CdZn3S3Se [R3m], on the lattice of MgZn3S3Se / DFT-r2SCAN / lowest optical phonon at the zone centre (negative if imaginary) 38.74 cm⁻¹ / mean electronic relative permittivity 5.674 / long-wavelength refractive index (mean over directions) 2.382
Mn-Co compound MnCo [Pmma], +1% biaxial strain in the (001) plane, other dimensions held / DFT-r2SCAN (remark: without LO-TO splitting) / top optical phonon 302 cm-1
Ga3AlAsSb3 [Cm] / DFT-r2SCAN / hole mass (harmonic mean over directions) 0.104 m_e
CsMg4PAs2 [P4/mmm] / DFT-PBEsol / volume 25.7 Å³/atom